First-principles data

r²SCAN with semicore states run on amorphous InGaZnO4, In atom (bonded to 6 O at 2.09 to 2.60 Å), defect-free, quenched sample 2 (remark: such values missed their lab check, which had only other elements; a learned potential made the glass) finished: indium-115 quadrupolar coupling C_Q = 140 MHz